Simulation summary

## glassy InGaZnO4, Zn atom (bonded to 4 O; 3.81 Å from the defect) at interstitial H (charge -1; as a hydroxyl; nearest metals Zn at 2.2 Å, Zn at 2.3 Å, Ga at 2.4 Å, In at 2.7 Å and In at 3.0 Å)
DFT-r2SCAN results
remark: such values missed their lab check; a learned potential made the glass; it may ionize in a larger cell; metals trap two of the electrons, and in HSE06 such forms are almost never as stable as charge +1; includes a lasting rearrangement of the glass
nuclear quadrupole coupling constant C_Q of ⁶⁷Zn: -20.3 MHz
asymmetry parameter of the nuclear quadrupole interaction: 0.27